PBEsol predicts that La8SiBi5 [I-4] has a near-Fermi-level density of states (DOS, window half-width ≈ 0.4 eV) of 0.897 states/eV per atom.
B3PW91 gives a Zn(Cd) center in BeCd3Te4 [P-43m] (1 of 12 replaced) a calculated largest spacing between adjacent energy levels near the Fermi level of 2.401 eV and a calculated highest occupied to lowest unoccupied eigenvalue gap of 2.401 eV.
r²SCAN+rVV10 predicts that a V(Sc)⁰ center in YSc2In3N6 [P4/mmm] (48-atom supercell, elemental reference states) has a defect formation energy of 9.14 eV.
PBEsol predicts that a (010)-oriented surface of TlFeBr3 [Pnma] (d_slab = 3.8 Å) has a net magnetic moment μ of 0.80 Bohr magnetons per atom.
SevenNet-0 (machine-learned potential) gives a (10-10)-oriented surface of NbMoCo4 [P-3m1] (d_slab = 12.1 Å) a surface energy γ of 2.22 J/m².
MACE-MPA-0 (machine-learned potential) predicts that Mn12W2CrFe [Imm2] has a B0 of 136 GPa.
HSE06 predicts that an As(Ge) center (site 1 of 2) in SrMgRh2Ge2 [P4mm] (1 of 8 replaced) has a near-Fermi-level density of states (DOS, window half-width ≈ 0.4 eV) of 0.297 states/eV per atom.
r²SCAN+SOC predicts that BaPdGa [P213] (remark: doubtful: it includes the strain energy of another functional's geometry) has a heat of formation of -0.71 eV per atom.
PBEsol gives a (101)-oriented surface of Ti6CSb2 [Fm-3m] (d_slab = 4.8 Å) a workfunction of 4.12 eV.
r2SCAN predicts that PrNiGe2 [Cmcm] has a calculated bandgap energy of 0.00 eV.
PBEsol gives Hf2TaRh3Zn6 [Cmm2] a near-Fermi-level density of states (DOS, window half-width ≈ 0.4 eV) of 0.536 states/eV per atom, an arithmetic mean of the Voigt and Reuss shear moduli of 57.58 GPa, a VRH-averaged elastic modulus E of 152.3 GPa, a highest Γ-point phonon frequency of the simulation cell of 206.2 cm^-1, an energy relative to the composition-weighted average of TaRhZn2 and HfRhZn2 in their P4mm forms of 8.511 meV/atom and a ν (Hill average) of 0.323.
r2SCAN predicts that a (11-20)-oriented surface of PdAu2 [R-3m] (d_slab = 4.3 Å) has a workfunction of 5.16 eV.
vdW-DF2 gives a N(i)⁰ center in TiPt6In [P4/mmm] (cell size N_atoms = 32) a near-Fermi-level density of states (DOS, window half-width ≈ 0.4 eV) of 0.508 states/eV per atom.
LDA predicts that a (110)-oriented surface of La2RhSn4 [Amm2] (d_slab = 8.1 Å) has a calculated bandgap energy of 0.00 eV.
As measured, bulk GeBiSbTe4 (trigonal, R-3m) has a band gap of 0.2 eV. rev-vdW-DF2 gives a two-dimensional crystal of GeBiSbTe4 [C2/m] (number of layers: 1) a calculated bandgap energy of 0.86 eV.
GAM gives a neutral Mg vacancy (site 1 of 3) in Mg3CdZn3O7 [R3m] (42-atom cell, from the pure elements) (remark: doubtful: it includes the strain energy of another functional's geometry) a defect formation energy of 7.42 eV.
PET-OMat-S (machine-learned potential) gives HfFe4Ge6 [I-42m] a B0 of 149 GPa.
SevenNet-0 (machine-learned potential) predicts that K3OBr [P4/mbm] has a V/N of 29.5 Å³ per atom.
HSE06 gives the (010) surface of Sc2CoSiGe [C2/m] (5.9 Å film) (remark: doubtful: it includes the strain energy of another functional's geometry) a surface energy γ of 2.09 J/m².
PBEsol+DMFT predicts that a Cu(S)⁰ center in CuS2 [R-3m] (cell size N_atoms = 24) has a largest screened d-shell local moment in the paramagnetic phase of 0.026 Bohr magnetons and a maximum equal-time d-shell moment of 0.441 Bohr magnetons.
LDA gives a (11-20)-oriented surface of ilmenite-type ZnSiO3 (d_slab = 9.5 Å) a conduction band minimum below the vacuum level of 4.53 eV.
PBEsol gives KSnF3 [R-3] a B0 of 18 GPa.
r²SCAN+SOC predicts that a (100)-oriented surface of CuIn [I4/m] (d_slab = 4.7 Å) (remark: doubtful: it includes the strain energy of another functional's geometry) has a surface energy γ of 0.87 J/m².
PBEsol gives a V(Si)⁰ center (next to 1 C) in Si6CGe5 [C222] (24-atom supercell, elemental reference states) a defect formation energy of 1.93 eV.